DFT results

Compound; Symmetry; Functional; Bulk modulus B [GPa]
Ca3Sc2Sn3; P63/mcm; DFT (r2SCAN); 49
BiScSe3; Pnma; r2SCAN+rVV10; 40
tetragonal SnGa₂BeAs₄; I4̄2m; DFT (r2SCAN); 70
tetragonal Tc₂MoSi; P4₂/n; DFT (r2SCAN); 270